## orthorhombic V2B3 (Cmcm)
r2SCAN, from the optical spectrum results
plasma frequency of the conduction electrons: 4.62 eV

## rhombohedral LiPt2Cu (R-3m)
phonons alone in r2SCAN, at 300 K results
r2SCAN electron mean free path at 300 K: 21.2 nm

## orthorhombic WO2I2 (Imm2)
r2SCAN+D4 results
principal EFG component Vzz at I: 32.84 10²¹ V/m²
ηQ(I): 0.21
highest ¹²⁷I nuclear quadrupole resonance (NQR) frequency: 162.4 MHz

## NbO2Cl (P21/m)
r2SCAN+D4 results
εs: 11

## cubic SrI2 (Fm-3m)
hybrid DFT (HSE06) results
calculated band gap Eg: 4.0 eV

## ReAl (P4/nmm)
r2SCAN+rVV10, from the Fermi surface results
average unscreened plasma frequency: 2.15 eV

## orthorhombic KAc5Te6S6 (Pmm2)
r2SCAN+rVV10 results
density ρ: 6.71 g/cm^3
decomposition energy (negative if stable): 1 meV/atom
atomization energy per atom: 4.82 eV/atom
total DOS at the Fermi energy: 0.15 per eV per atom

## tetragonal ZnTiN2 (I-42d)
hybrid DFT (HSE06) results
calculated band gap Eg: 2.7 eV